Within r²SCAN, an O atom (bonded to 1 In and 3 Zn; 2.75 Å from the defect) at an O vacancy holding one H (charge -1; as H on metal; the missing O was bonded to 3 In and 1 Zn; nearest metals In at 2.0 Å, In at 2.1 Å, Zn at 2.4 Å, Zn at 3.2 Å and Zn at 3.2 Å) in amorphous In-Ga-Zn-O (In:Ga:Zn = 2:1:3) (remark: such values missed their lab check; a learned potential made the glass; it may ionize in a larger cell; metals trap two of the electrons, and in HSE06 such forms are almost never as stable as charge +1; includes a lasting rearrangement of the glass) is found to have a C_Q(¹⁷O) of -1.60 MHz and an asymmetry parameter η of the electric field gradient tensor of 0.58.
An O atom (bonded to 1 In and 3 Zn; 3.16 Å from the defect) at an O vacancy holding one H (charge +1; as H on metal; the missing O was bonded to 2 In and 2 Zn; nearest metals Zn at 1.9 Å, Zn at 2.2 Å, In at 2.4 Å, In at 2.4 Å and Zn at 3.1 Å) in non-crystalline In-Zn oxide of metal composition In:Zn = 1:3 was studied in HSE06 on r2SCAN geometries (remark: such values missed their lab check; a learned potential made the glass), where its C_Q(¹⁷O) equals 2.42 MHz.
an isolated Hf adatom on the clean, W-terminated WC(0001) surface was studied in rev-vdW-DF2 (remark: the same calculation in r2SCAN+rVV10 missed its lab check on metal adatoms), where its adsorption energy referenced to the isolated gas-phase atom (negative if bound) equals -5.519 eV.
Within HSE06//r2SCAN+rVV10, the reaction H(surface) + HCl(g) → Cl(surface) + H2(g) on diamond(100)-(2×1), with one H on each dimer atom, after replacing 11.9 H per nm² by Cl (surface unit cell of 1.01 nm²) (remark: r2SCAN+rVV10 missed its lab check on metals) is found to have a coverage-averaged reaction energy, 0 → this coverage of 1.81 eV and an average reaction energy from 7.9 per nm² to this coverage of 3.35 eV.
Within ωB97M-V/SMD//B3LYP-D4, the fourth intermediate in the aqueous cleavage of the Zr-O bond of Zr(OH)3-OZr(OH)3 (a cluster model of ZrO2) by H3PO4 (no further explicit waters, etchant at 1 mol/L, a path on which the metal first binds the new group; at this point: with the bond whole and a new group other than water on the metal) is found to have a Wiberg index of the scissile Zr–O bond to the leaving group of 0.53, an IAO partial charge of the central Zr of 1.82 e and a net atomic charge of the leaving O from IAO population analysis of -0.80 e.
CH2CHC* dissociation to CHCHC* + H* at the (111) surface of platinum was studied in RPBE//rev-vdW-DF2, where its forward activation barrier from the adsorbed reactant equals 1.21 eV.
a shorted capacitor of polar (Pca21) ZrO2 (001) between W(110) electrodes (8 cation planes thick, bcc W strained to fit the film, abrupt single-domain model, polarization counted from cubic fluorite, with 1 O removed for each outermost cation at its top interface, at the bottom electrode) was studied in PBEsol on r2SCAN+rVV10 geometries (remark: the same calculation in r2SCAN+rVV10 missed its lab check; includes any change in the interface's bonding), where its Φn(P away from electrode) − Φn(P toward electrode) equals -0.47 eV.
Within r²SCAN, Mn transport along the Σ5 (001) twist grain boundary in fcc Cu (remark: this method missed its lab check; may depend on the cell's width) is found to have an energy difference between the Mn interstitial or interstitialcy and the most stable state of Mn there of 0.60 eV.
Within HSE06-D3(BJ)//r2SCAN+rVV10, the reaction Ga(tfac)3* → Ga vacancy + Ga(tfac)3(g) (tfac = trifluoroacetylacetonate) at a top Ga atom (originally bonded to 3 F and 2 O) on fluorinated β-Ga2O3(010), with 11.6 F per nm² (1.37 nm² cell) (remark: not checked against measurements; a state may be metastable; crowded by its periodic images; the surface is metastable, as it has a lower form) is found to have a desorption energy of the etching product of 3.13 eV.
InGaZnO4 (R3m) containing 1.4×10²¹ cm⁻³ of Y_In defects (11.1% of In sites) (crystalline, separate Ga and Zn layers, periodic dopants (q = 0), undoped r2SCAN cell, w/o SOC) was studied in LAK on r2SCAN geometries (remark: not checked against measurements), where its calculated undoped band-gap energy Eg0 equals 1.981 eV and its calculated doped-supercell band gap (filled to empty bands, sampled k-points) equals 2.127 eV.
Within r²SCAN, a Zn atom (bonded to 3 O; to 4 O without the defect; 2.98 Å from the defect) at interstitial H (charge -1; as a hydroxyl; nearest metals Zn at 2.4 Å, Zn at 2.4 Å, Zn at 2.5 Å, Ga at 2.6 Å and Zn at 2.8 Å) in non-crystalline Ga-Zn oxide of metal composition Ga:Zn = 1:5 (remark: not checked against measurements; a learned potential made the glass; metals trap two of the electrons, and in HSE06 such forms are almost never as stable as charge +1; without the cell's charged background, about 0.2 eV higher per unit of positive charge; with the core hole its sign may differ) is found to have a ΔEB(Zn 1s, initial state) with respect to the pristine-film Zn average of 0.64 eV and a Zn 1s binding energy shift without final-state effects, relative to the same atom in the absence of the defect of 0.74 eV.
Within r2SCAN+rVV10, H2(ads) on clean Al(111) (coverage 0.91 × 10¹⁴ cm⁻², molecular state) is found to have a minimum nonbonded H(ads)···Al(surf) distance of 3.66 angstrom and a largest H-H bond length change, adsorbed minus free molecule of 0.003 angstrom.
The band of the antisymmetric C-H stretch of CH3 bonded to N (mixed with the C-H stretch of CH3 bonded to N; the 2nd highest in wavenumber of 3 such; 7 modes per cell) at the reacting site after the step Hf(NMe2)4 → Hf(NMe2)3* + NMe2* on bare (10-10) surface of AlN (0.9 nm² supercell) was studied in PBEsol (remark: the product may have lower forms), where its avg. bond length (stretching bonds) equals 1.110 angstrom.
The etch step (*Si)2(*SiH)GeF + HF(g) → (*Si)2GeF2 + *SiH2 (HF breaking the Ge-Si dimer bond) on (100)-(2×1) Si0.5Ge0.5 with one H on each dimer atom (1.22 nm² cell, Ge site starting with one 1.76 Å bond to F and 2.40, 2.41 and 2.45 Å bonds to Si) was studied in ωB97M-V//r2SCAN+rVV10 (remark: r2SCAN+rVV10 missed its lab check on barriers; one random arrangement of the alloy), where its Ea from the adsorbed state equals 1.83 eV.
Within r²SCAN, a boron arsenide(110) slab (F-43m, no. 216) (B atom 1.84 Å beneath the outermost atom of a relaxed 1×1 slab, B–As-terminated on both sides, thickness 18.6 Å, interlayer spacing 1.69 Å at the cleavage plane) is found to have an outward displacement from the ideal bulk position of 0.02 angstrom, a displacement parallel to the surface from the ideal bulk site of 0.00 angstrom, a Bader effective charge Q of 0.21 e and a minimum B-As distance of 2.059 angstrom.
CHOH on Ru(10-15) in the presence of preadsorbed EtCp (1.8 ligands/nm²) (1.69 nm² surface supercell) was studied in RPBE//rev-vdW-DF2 (remark: the same calculation in rev-vdW-DF2 missed its lab check on clean surfaces; the clean surface's cell may differ in width), where its weakening of adsorption relative to the clean surface (positive if weaker) equals 0.08 eV.
Within r2SCAN + harmonic transition-state theory, I_i diffusion in dititanium nitride (P42/mnm, no. 136) (along the [001] axis of most rapid transport, exposed to HI and H2 at 1 bar each, treated as a dilute solid solution with no compound precipitation) (remark: not checked against measurements; the lowest interstitial has a host atom off its site, which may take a high barrier to reach; in the undisturbed crystal it would dissolve less, bind to vacancies more strongly and perhaps move faster; the small cell strains the interstitial, raising its energy; the small cell strains the saddle, raising its energy; one saddle of the network is mostly a move of host atoms, with an assumed prefactor; reaching this path from the most stable site may cost more) is found to have a log₁₀ of the permeability Φ (atoms m⁻¹ s⁻¹) at 100 °C of -85.3, a log₁₀ of the permeability Φ (atoms m⁻¹ s⁻¹) at 400 °C of -40.2 and a log₁₀ of the permeability Φ (atoms m⁻¹ s⁻¹) at 800 °C of -19.2.
The band of the wag of CH2 bonded to C and Si (mixed with the rock of CH3 bonded to C; one mode per cell) at the reacting site before the step O-H* + O-Si(nPr)Cl2* → (O)2Si(nPr)Cl* + HCl (earlier: Si(nPr)Cl3 binds at O-H and loses Cl as HCl) on a-SiO2 surface at a coverage of 4.1 OH/nm² (1.5 nm² supercell) was studied in PBEsol (remark: not checked against measurements; one small patch, and a learned potential made the glass; rough, from few k-points), where its IR intensity per cell summed over both in-plane directions equals 16 km/mol.
Within r2SCAN+rVV10 with PBEsol's Born charges and ε∞, a Ruddlesden-Popper Sr5Ti4O13 supercell (2 f.u.) in which Pb replaces 4 of the Sr atoms (lowest-energy configuration located, stress-free, space-group symmetry P-1, ideal Ruddlesden-Popper axes with a ≤ b, clamped single domain at 0 K) (remark: this method missed its lab check) is found to have a smallest principal static dielectric constant εs,min of 50.1, an intermediate principal value of the static permittivity tensor of 123 and a static dielectric constant εs (largest principal component) of 212.
Within HSE06, an As vacancy near the interface of Al2O3 on cation-terminated In0.5Ga0.5As(001) (4.9 Å into the In0.5Ga0.5As from interface 1, the upper cation-terminated (001) face of In0.5Ga0.5As against Al2O3, site bonded to 2 Ga + 2 In) (remark: one site in one model; one charge is only metastable; includes a wider rearrangement of the stack; not converged with the cell's size; this method missed its lab check) is found to have an ε_vert(+1→0) − E_VBM(In0.5Ga0.5As) of 1.31 eV, a lattice relaxation energy following the vertical +1 → 0 transition of 0.47 eV, an ε_vert(0→+1) − E_VBM(In0.5Ga0.5As) of 0.36 eV, a lattice relaxation energy following the vertical 0 → +1 transition of 0.48 eV and an offset ΔQ of the potential energy minima in the configuration coordinate diagram, +1/0 of 6.9 amu^½ Å.
The Ti_Si-V_N associate in β-silicon nitride (N site type: 3 × Si at mean 1.73 Å, spin polarization 0 μB at q = +3 and 1 μB at q = +2, metastable minimum used for q = +2) was studied in HSE06 (remark: it has rearranged away from the named sites; one charge is never the lowest (negative U); such values missed their lab check), where its lattice relaxation energy in charge state +3, starting from the relaxed structure of charge state +2 equals 0.70 eV, its S (q = +3, from the q = +2 geometry) equals 11, its effective phonon energy ħΩ in charge state +3, along the +3/+2 configuration coordinate equals 50 meV, its lattice relaxation energy in charge state +2, starting from the relaxed structure of charge state +3 equals 0.70 eV, its S (q = +2, from the q = +3 geometry) equals 12 and its effective phonon energy ħΩ in charge state +2, along the +3/+2 configuration coordinate equals 49 meV.
Within optB86b-vdW on r2SCAN geometries, Mn diffusion by exchange with a vacancy in Al1 Os1 (Pm-3m, no. 221) (on the Al sublattice, in a pair with one Al vacancy) (remark: the same calculation in r2SCAN missed its lab check) is found to have a Q at fixed vacancy concentration of 4.61 eV.
Within RPBE on rescaled r2SCAN geometries, the substitutional Cl-S pair (both on Mo sites) in molybdenum (Im-3m, no. 229) (d = 4.49 Å vs 4.46 Å on the ideal lattice, 1 host neighbor in common, 108-site cell) (remark: the same calculation in r2SCAN missed its lab check on indium's pairs in Cu and Ag; may not be converged with the k-mesh) is found to have an E_bind (> 0 attractive, < 0 repulsive) of -0.045 eV.
A F_i center in zirconium carbide (Fm-3m, no. 225) (energetically most favorable site, F dislodges C and takes its place, 6 Zr and 1 C around F, host C moved off regular sites) was studied in r²SCAN, where its minimum F-Zr distance equals 2.31 angstrom, its minimum F-C distance equals 2.60 angstrom and its d(F–V_C) with the vacancy at the nearest ideal C site equals 0.33 angstrom.
Cu interstitial at the Ga-core 90° Shockley partial dislocation in gallium antimonide (F-43m, no. 216) (Burgers vector 1/6⟨112⟩, line along ⟨110⟩, glide plane (111), core structure: glide set, with the double-period reconstruction, one defect per 17.3 Å of line) was studied in r²SCAN (remark: this method missed its lab check in Si; includes the potential of a charged line, which depends on the cell), where its binding energy to the dislocation (positive = attractive) at a Fermi level 0.07 eV above the VBM equals 0.74 eV and its binding energy to the dislocation (positive = attractive) at a Fermi level 0.37 eV above the VBM equals 0.74 eV.
Interstitial H (charge +1; 0.4 Å into the amorphous SiO2 from the interface; nearest its centre are H at 0.0 Å, Si at 1.5 Å and O at 2.4 Å) in a stack of SiO2 on (001)-oriented Si0.75Ge0.25 strained to match the silicon lattice was studied in PBEsol on HSE06 geometries (remark: atoms' shifts narrowly missed their lab check; one small model of the interface; the alloy is an ordered stand-in; includes a wider rearrangement of the stack), where its initial-state Si 2p BE with the defect minus that without it, for one atom 1.5 Å from the defect center equals 0.62 eV, its initial-state O 1s BE with the defect minus that without it, for one atom 2.4 Å from the defect center equals 0.72 eV, its initial-state O 1s BE with the defect minus that without it, for one atom 2.5 Å from the defect center equals 0.59 eV, its initial-state O 1s BE with the defect minus that without it, for one atom 2.6 Å from the defect center equals 2.43 eV, its initial-state O 1s BE with the defect minus that without it, for one atom 2.7 Å from the defect center equals 0.43 eV and its initial-state O 1s BE with the defect minus that without it, for one atom 2.9 Å from the defect center equals 0.40 eV.
An ordered monolayer of the carboxylic acid C7HF5O2 (R-COOH → RCOO* + ½ H2, R = pentafluorophenyl) on adsorbate-free Co(0001) surface (areal density 2.72 nm⁻², 1-molecule supercell) was studied in optB88-vdW on rev-vdW-DF2 geometries (remark: this kind of calculation missed its lab check; such changes were mostly too negative; noisy by about 0.05 eV), where its ΔWF upon coating equals 0.05 eV.
Within r2SCAN molecular dynamics, a knocked-on phosphorus atom in indium phosphide (F-43m, no. 216) (E_recoil = 15.7 eV, single run, T = 0 K, N = 144 atoms, CN = 4 (In), PKA direction [-0.08 -1 -0.75], 33° off the PKA→In bond vector, impact parameter b = 0.7 Å to P 4.1 Å ahead) is found to have a potential energy relative to the perfect crystal at 39.76 fs of 7.24 eV, a potential energy relative to the perfect crystal at 57.42 fs of 9.72 eV, a potential energy relative to the perfect crystal at 87.62 fs of 8.53 eV, a potential energy relative to the perfect crystal at 131.04 fs of 11.21 eV, a potential energy relative to the perfect crystal at 193.65 fs of 12.15 eV and a potential energy relative to the perfect crystal at 292.79 fs of 10.65 eV.
Within PBE0-D3(BJ)/SMD//B3LYP-D4, the wet-etch step in which aqueous HF2⁻ breaks the Ge-O bond of the GeO2 cluster model Ge(OGeH3)2(OH)-OGeH3 (extra explicit waters: 3, etchant: 1 M, mechanism: associative) (remark: this method missed its lab check; the vibrations don't confirm a saddle) is found to have a TS2 free energy referenced to the free reactants (H-transfer step, T = 25 °C) of 26.6 kJ/mol.
the NiSi2(111) surface reaction CH3C(CH2)NH2* → CH2C(CH2)NH2* + H* (Si-terminated slab, 15.6 at./nm² of preadsorbed Si) (1.15 nm² surface supercell) was studied in rev-vdW-DF2 (remark: the surface itself rearranges; the layer rearranges into a lower form than its reference), where its d(C–H) at the transition state for the bond being cleaved equals 1.60 angstrom, its modulus of the imaginary harmonic frequency of the transition structure on a rigid slab equals 816 cm^-1, its q_Bader(ads) at the TS equals -0.64 e and its zero-point vibrational energy correction to the forward reaction barrier equals -0.17 eV.
Within rev-vdW-DF2, the reaction cyclo[CCHCHCHCH]* → cyclo[CCCHCHCH]* + H* on Al-terminated D023-ZrAl3(110) is found to have a d(C–H) at the transition state for the bond being cleaved of 1.59 angstrom, a modulus of the imaginary harmonic frequency of the transition structure on a rigid slab of 1054 cm^-1, a q_Bader(ads) at the TS of -2.46 e and a zero-point vibrational energy correction to the forward reaction barrier of -0.18 eV.
the exchange reaction WH(CH3)5(g) + SiH4(g) → WH2(CH3)4(g) + SiH3CH3(g) was studied in r2SCAN-D4//ωB97X-D3(BJ) (remark: not checked against measurements), where its ΔH_rxn at 298 K equals -48.5 kJ/mol.